Simulation summary

## the gas-phase protolysis NiCp2 + CH3CH2OH → Ni(CH3CH2O)Cp + CpH
ωB97X-D3(BJ) results
activation entropy at 298 K and 1 bar (from separated reactants, triplet path): -154.6 J/(mol K)
zero-point contribution to the activation enthalpy (from separated reactants, triplet path): -8.9 kJ/mol

## hydroxylated α-Al2O3(0001), with 15.3 bridging OH per nm², band of the bend of OH bonded to two Al and Ti (the 2nd highest in wavenumber of 4 such; one mode per cell) at the reacting site after the step O-SiMe3* + TiCl4 → O-TiCl3* + SiMe3Cl (earlier: SiMe3(NMe2) binds at O-H and loses NMe2 as HNMe2), 1.4 nm² cell
PBEsol results
remark: such values missed their lab check in r2SCAN+rVV10; the product may have lower forms
harmonic wavenumber: 1077 cm-1

## amorphous HfO2 with 6.7 OH per nm², then modified (OH replaced by F: 6.7 per nm²), recoil ejection of HfF from the surface, kick along the outward normal to the group HfF as a whole with ligands that it shared with its neighbours, which has 4 Hf-O, 2 Hf-F and 1 F-Hf bonds to the surface and whose Hf lies 3.49 Å below the highest atom, 1.19 nm² cell at 0 K, one trajectory after a recoil of 25.7 eV
r2SCAN molecular dynamics results
remark: a learned potential made the glass
angle of its flight from the normal (as the HfF3O comes clear): 21 degrees
kinetic energy of its lateral motion (as the HfF3O comes clear): 0.41 eV
kinetic energy of its rotation and vibration (as the HfF3O comes clear): 1.74 eV
kinetic energy of the slab (as the HfF3O comes clear): 4.54 eV
largest displacement in the slab (as the HfF3O comes clear): 2.67 Å

## atomic N adsorbed on fluorinated rutile GeO₂(110) with 5.6 terminal and 5.6 bridging F per nm², coverage 0.93 per nm², reacted: NF (with F from the surface, on Ge)
RPBE-D3//r2SCAN+rVV10 results
remark: not checked against measurements; depends on the slab's thickness; other products may be lower
reactive adsorption energy from the gas (negative if exothermic): -0.75 eV

## the reaction Ru(Me-amd)2(CO)2* + O* → Ru(CH3NC(CH3)NCH2)(Me-amd)(CO)2* + OH* on Ru(10-15) precovered with 5.9 O per nm², 1.69 nm² cell, Me-amd: N,N'-dimethylacetamidinate
harmonic transition-state theory on rev-vdW-DF2 results
remark: this method missed its lab check on clean surfaces' barriers; the layer rearranges into a higher form than its reference, and a lower one may exist; the search may have missed a lower arrangement of the layer; may be too fast, as any rise to the separated fragments isn't counted
log10 of the forward rate constant in s⁻¹ (200 °C, per site at unit coverages): -4.1
log10 of the forward rate constant in s⁻¹ (300 °C, per site at unit coverages): -1.1
log10 of the forward rate constant in s⁻¹ (400 °C, per site at unit coverages): 1.0

## gaseous Cr(C6H6)(CO)3, name: (benzene)tricarbonylchromium
ωB97M-V//ωB97X-D3(BJ) results
remark: not checked against measurements; the double hybrid and the other functionals disagree; the ion is at best metastable; a dipole-bound anion wouldn't show in this basis
adiabatic electron affinity: 0.00 eV

## Cu(100) (clean surface), ordered monolayer of the thiol C11H22S (R-SH → RS* + ½ H2, R = undec-10-enyl), 2-molecule cell, 4.51 molecules/nm²
r2SCAN+rVV10 on rev-vdW-DF2 geometries results
remark: not checked against measurements; without the metal adatoms that real thiolates bind
reaction energy per molecule (from the uncoated surface and the gas, negative if favourable): -2.55 eV

## bare Ge(100) p(2×2) surface with tilted dimers, Cl atom (bonded to Ta; Cl-Ta 2.26 Å) of intact adsorbed TaCl5, surface coverage 0.78 nm⁻²
r2SCAN on r2SCAN+rVV10 geometries results
remark: less sure, as electrons probably drifted into a level that the hole pulls down
Bader charge of Cl (with the core hole, counting its charge): 0.10 e
adsorbate's gain of Bader electrons with the core hole (which overstates the charge transfer): 0.36